Calculated properties

Calculations on atomic hydrogen adsorbed on the (110) surface of Mo [Im-3m] (unreconstructed, with the step along [1-11], on the vicinal (5 4 -1) surface with terraces 11.5 Å wide, one H per 8.1 Å of step, with H at the step, bonded to 2 Mo of the terrace and 1 Mo of the step's edge) with PBEsol yield a vertical distance above the unrelaxed step edge of 1.05 Å, a lateral offset from the unrelaxed step edge toward the lower terrace of -1.75 Å and a shortest H-Mo interatomic distance of 1.92 Å.